Simulation summary

formula  space group  case  theory  remark  result
ZnGaInO4  P2/m  fluorine interstitial defect, with its cations ordered, net spin 2 μB at charge +1 and 1 μB at charge 0, in a metastable form at charge 0  HSE06  the same atoms are lower as another defect  total mass-weighted distortion ΔQ (+1/0) 3.82 amu^½ Å; largest single-atom relaxation between charge states +1 and 0 0.26 angstrom
amorphous Al2O3 with 7.2 OH per nm²  -  reaction O-H* + Hf(NO3)4 → O-Hf(NO3)3* + HNO3, 1.11 nm² cell  HSE06-D3(BJ)//r2SCAN+rVV10  r2SCAN+rVV10 missed its lab check on barriers; one patch of a glass that a learned potential made; other bonds change too; the slab has a lower form  E_TS relative to the separated reactants -1.22 eV
α-cristobalite SiO2(101) with 4.9 single silanols per nm²  -  gain peak (mostly the Si-H stretch of SiH2 bonded to two O; the higher in wavenumber of 2 such) in the infrared difference spectrum (after less before, reacting groups only, field normal to the surface, 20 cm-1 line width) of the step O-SiH2I* + H2O → O-SiH2(OH)* + HI (earlier: SiH2I2 binds at O-H and loses I as HI), 1.6 nm² cell  r2SCAN+rVV10  not checked against measurements; the product may have lower forms  ΔI_IR gained per cell (equal-height single line) 26 km/mol
polar orthorhombic Hf0.5Zr0.5O2(001) thin film (space group Pca2_1) with tungsten (001) top and bottom electrodes shorted together  -  8 cation planes thick, ordered alloy, bcc W strained to fit the film, abrupt single-domain model, polarization counted from cubic fluorite, planes counted from the interface that the polarization points away from  r2SCAN+rVV10  not checked against measurements; the electrode is strained by up to 5.2%  avg. cation Bader charge, cation plane no. 1 2.48 e; avg. cation Bader charge, cation plane no. 2 2.67 e; avg. cation Bader charge, cation plane no. 3 2.67 e; avg. cation Bader charge, cation plane no. 4 2.67 e; avg. cation Bader charge, cation plane no. 5 2.67 e; avg. cation Bader charge, cation plane no. 6 2.67 e